DFT results

Task: estimate the one-shot HSE06 on r2SCAN+rVV10 orbitals and geometries result for a free-standing brookite TiO2(100) slab with 6 cation layers (hkl in the 9.2 × 5.4 × 5.1 Å cell setting, 4 H2O/28 Å² adsorbed on each face) (remark: not checked against measurements; some molecules are loosely bound and turn easily; sensitive to the arrangement of H; one-shot gaps come out too wide in this compound; the k-mesh can miss a band edge).
Answer: electron affinity (mean of both faces) 3.15 eV and calculated band gap (counting any surface states) 4.25 eV

Q: What does LAK + Boltzmann transport with a constant relaxation time give for lanthanum diiodide (LaI2) (space group No. 139) (r2SCAN-relaxed structure) (remark: the same calculation in r2SCAN missed its lab check on Hall coefficients for a constant mean free path; without dispersion, so weakly bound layers or chains may lie too far apart; the mean Hall coefficient's sign depends on the scattering that is assumed; so anisotropic that a polycrystal's value can lie far from the mean; numerically unsure, as it hardly conducts in one direction)?
A: The ordinary weak-field Hall coefficient at 295 K (negative if electron-like) (field along a) is -4.94 ×10⁻¹⁰ m³/C, the ordinary weak-field Hall coefficient at 295 K (negative if electron-like) (field along c) is 7.15 ×10⁻¹⁰ m³/C and the ordinary weak-field Hall coefficient at 295 K (negative if electron-like) (averaged over directions) is -0.910 ×10⁻¹⁰ m³/C.

Task: estimate the DFT (r2SCAN) result for the He–vacancy complex in rhodium (Rh) (space group No. 225) (remark: not checked against measurements).
Answer: log10 of the vacancies per host atom needed to trap half of the He (100 °C) -47.6, log10 of the vacancies per host atom needed to trap half of the He (400 °C) -26.1 and log10 of the vacancies per host atom needed to trap half of the He (800 °C) -16.0

Q: What does DFT (LDA) give for t-phase (P42/nmc) HfO2 with La dopants on 6.25% of cation sites and both compensating (1.56%) and uncompensated (3.12%) vacancies on the O sublattice (no applied stress, one SQS realization with cell contents Hf30La2O61) (remark: not checked against measurements; the tetragonal cell is distorted, and is tetragonal only on average)?
A: The shortest edge of the pseudocubic cell is 5.056 Å, the middle edge of the pseudocubic cell is 5.059 Å and the longest edge of the pseudocubic cell is 5.088 Å.

Q: What does r2SCAN-D4//ωB97X-D3(BJ) give for the gas-phase dissociative electron attachment e⁻ + RuH → Ru⁻ + H (remark: not checked against measurements; an atom's spin-orbit lowering may be too small)?
A: The thermochemical threshold energy at 0 K is 1.86 eV.

Task: estimate the DFT (r2SCAN) result for an In atom (bonded to 6 O; 3.64 Å from the defect) at an O vacancy (charge 0; the missing O was bonded to 2 In and 1 Ga; nearest metals Ga at 1.6 Å, In at 1.9 Å, In at 2.4 Å, Ga at 3.0 Å and Ga at 3.4 Å) in amorphous ternary oxide containing indium and gallium in a mole ratio of 1 to 2 (remark: not checked against measurements; a learned potential made the glass; with the core hole its sign may differ).
Answer: initial-state In 1s binding-energy shift (relative to its element's mean in the defect-free film) 0.20 eV and initial-state In 1s binding-energy shift (relative to the same atom without the defect) -0.32 eV

Q: What does B3LYP-D4/C-PCM give for the first transition state in the aqueous cleavage of the Si-N bond of Si(NH2)2F-NHSiH3 (a cluster model of silicon nitride) by HF (4 further explicit waters, etchant at 1 mol/L, associative path; at this point: Si-F forms)?
A: The Si-N distance (bond to the leaving group) is 1.687 Å, the magnitude of the imaginary frequency is 88 cm-1, the Si-F distance (forming bond) is 2.751 Å and the angle between the forming bond and the bond to the leaving group is 73 degrees.

Q: What does DFT (r2SCAN) give for an In atom (bonded to 5 O; 3.57 Å from the defect) at interstitial H (charge -1; as H on metal; nearest metals Ga at 1.5 Å, Ga at 2.3 Å, Zn at 2.5 Å, Zn at 3.0 Å and Ga at 3.1 Å) in amorphous In-Ga-Zn-O (In:Ga:Zn = 1:1:4) (remark: such values missed their lab check, which had only other elements; a learned potential made the glass; usually not the lowest form at this charge)?
A: The quadrupole coupling C_Q of ¹¹⁵In is -227 MHz and the field-gradient asymmetry η is 0.80.

Q: What does LAK on r2SCAN geometries give for an H atom (neighbours Zn at 1.63 Å (which has 3 O), In at 1.89 Å (4 O); nearest O at 2.73 and 2.77 Å) at an O vacancy holding two H (charge 0; as two H on metals; the missing O was bonded to 1 In, 1 Ga and 1 Zn; nearest metals Zn at 2.6 Å, In at 2.6 Å, Ga at 2.7 Å, Zn at 2.9 Å and Zn at 3.2 Å) in InGaZnO4 in a low-density amorphous state at 5.53 g/cm³ (remark: such values missed their lab check, which had only other elements; a learned potential made the glass)?
A: The quadrupole coupling C_Q of ²H is 0.085 MHz and the field-gradient asymmetry η is 0.12.

Q: What does r2SCAN on r2SCAN+rVV10 geometries give for an N atom (bonded to 2 C and Si) of intact adsorbed SiMe3(NMe2) on Ir(111), with a quarter layer of O in fcc hollows (2×2) (coverage 0.98 per nm²) (remark: at best metastable, as a reacted form is lower)?
A: The Bader charge of N (ground state) is -1.52 e, the Bader charge of N (with the core hole, counting its charge) is -1.35 e and the adsorbate's gain of Bader electrons with the core hole (which overstates the charge transfer) is 0.51.

Q: What does PBEsol ΔSCF on r2SCAN+rVV10 geometries give for a surface N atom (bonded to 2 H and Si, and to Hf of the adsorbate; 0.1 Å above the adsorbate-free surface's top heavy atom; one of 3 alike) beside the adsorbed product of the step N-HfCl2(NH2)* + NH3 → N-HfCl(NH2)2* + HCl (earlier: HfCl4 binds at N-H and loses Cl as HCl, then NH3 replaces the grafted group's Cl with NH2, releasing HCl) on (0001) surface of β-Si3N4 with NH2 and NH coverages of 6.0 and 6.0 nm⁻² (0.67 nm⁻² coverage) (remark: its lab check passed, but had no case like this; the product may have lower forms)?
A: The core-level N 1s binding energy (from the vacuum level of the adsorbate-free surface, calibrated to one measured line) is 402.11 eV and the core-level N 1s binding-energy shift (relative to the substrate's own line) is 1.55 eV.

Task: estimate the transition-state theory on HSE06-D3(BJ)//r2SCAN+rVV10 result for aniline adsorbed on amorphous Si2N2O with 1.7 NH2, 3.4 OH and 3.4 NH per nm² (1.18 nm² cell, gas at 10 Pa) (remark: not checked against measurements; one patch of a glass that a learned potential made; the slab has a lower form).
Answer: log10 of the equilibrium fractional coverage by the intact molecule, ignoring reactions (250 °C) -5.2

Q: What does HISS give for O interstitial in 10:1:1 (In:Ga:Zn) amorphous In-Ga-Zn oxide (site geometry at q = 0: peroxide, O(1)–In 2.28, 2.28 Å, O(2)–Ga 1.92 Å, O(2)–In 2.23, 2.60 Å) (remark: a learned potential made the glass; not checked against measurements, and a related check on crystals missed; a single hole may be bound too weakly; one site in one model; includes a lasting rearrangement of the glass)?
A: The effective correlation energy U is -0.41 eV.

Task: estimate the DFT (r2SCAN) result for a suspended 0.42 nm diameter [100]-oriented nanowire of nickel monosilicide (NiSi) (space group No. 62) (wire stoichiometry Ni3Si3, 6 atoms in the 1D unit cell, temperature 300 K, axial current flow) (remark: not checked against measurements; partly reconstructed from the ideal cut; gapped, so only thermal carriers conduct and the value is very unsure).
Answer: ballistic conductance 0.0220 G₀, ballistic conductance per cross-sectional area 0.0122 ×10¹⁵ S/m², ratio to the bulk's ballistic conductance per area 0.0189 and ratio to the bulk's conductivity (at the same constant relaxation time) 0.0045

Q: What does r2SCAN+rVV10//rev-vdW-DF2 give for the elementary step CC(O)CHCO* + * → CHC(C)O* + CO* on Mo(111) (remark: the same calculation in rev-vdW-DF2 missed its lab check)?
A: The activation barrier from the adsorbed reactant is 0.75 eV.

Q: What does transition-state theory on rev-vdW-DF2//r2SCAN+rVV10 give for the reaction Ru(dmpd)2 → C14H21Ru* + H* (by C-H scission; Ru(dmpd)2 = bis(2,4-dimethylpentadienyl)ruthenium) at a full inhibitor layer of bis(dimethylamino)dimethylsilane (bound by SiMe2(NMe2)2 → SiC6H17N2* + ½ H2; 1.9 per nm²) on bare Ru(0001) slab (A = 1.57 nm², P = 10 Pa) (remark: not checked against measurements; a product has no bond to the surface, and might desorb; assumes that the H is carried off; the inhibitors move aside, over an unknown barrier; with estimated vibrations)?
A: The log10 of the net rate per site in s⁻¹, ignoring competing reactions (150 °C) is -18.1, the log10 of the net rate per site in s⁻¹, ignoring competing reactions (250 °C) is -15.2 and the log10 of the net rate per site in s⁻¹, ignoring competing reactions (350 °C) is -13.2.